DFT results

Task: estimate the DFT (PBEsol) result for an O substitutional on N (site 4 of 4) in Nb6TaC3N4 (Cm) (1 in 12).
Answer: density of states within about 0.4 eV of the Fermi energy 0.445 states/eV per atom

Q: What does optB88-vdW give for a (110) slab of Zn3Ni7 (C2/m) (10.3 Å film)?
A: The net spin moment is 0.20 μB per atom.

Q: What does AM05 give for Ru3GaAl2 (Cmmm)?
A: The density of states within about 0.4 eV of the Fermi energy is 0.771 states/eV per atom.

Task: estimate the SOGGA result for a neutral Zr interstitial in Zr3HfSe8 (R-3m) (24-atom cell, from the pure elements) (remark: doubtful: it includes the strain energy of another functional's geometry).
Answer: defect formation energy -2.14 eV

Q: What does HSE06 hybrid DFT give for MoZr3C2N2 (Cm)?
A: The calculated energy band gap is 0.00 eV.

Q: What does DFT (PBEsol) give for a (100) slab of RhIr8 (about 8 Å thick ({110} on the underlying cubic axes))?
A: The vacuum work function is 5.05 eV.

Q: What does r2SCAN meta-GGA give for a neutral vacant Cs site in double perovskite NaCs2SbCl6 (30-atom cell, from the pure elements)?
A: The defect formation energy is 4.96 eV.

Q: What does DFT (PBEsol) give for a (101) slab of CuRu4Ti5 (P4/m) (11.1 Å film)?
A: The surface energy is 2.82 J/m².

Q: What does PET-MAD-S 1.6 (machine-learned potential) give for a (110) slab of In4CuPd5 (P4/mmm) (9.1 Å film)?
A: The surface energy is 0.94 J/m².

Task: estimate the MACE-MPA-0+D3(BJ) (machine-learned potential) result for Ba4AsBr5 (Immm).
Answer: lowest optical-branch frequency at the BZ center (negative for an imaginary mode) 20.41 cm⁻¹

Q: What does r2SCAN+rVV10 give for Pt3Nb2S6Se4 (P3m1)?
A: The density of states within about 0.4 eV of the Fermi energy is 0.283 states/eV per atom.

Q: What does MACE-MPA-0 (machine-learned potential) give for a neutral vacant I site (site 1 of 2) in CoY7I12 (R-3) (40-atom cell, from the pure elements)?
A: The defect formation energy is 2.90 eV.